Computed values

ferroelectric orthorhombic HfO2, Ti_Hf-O_i complex by HSE06 hybrid DFT (remark: Ti_Hf–O_i(-6) may not be converged) -> metastable transition level (5-/6-) above Ev 5.80 eV, metastable transition level (5-/6-) below Ec 0.29 eV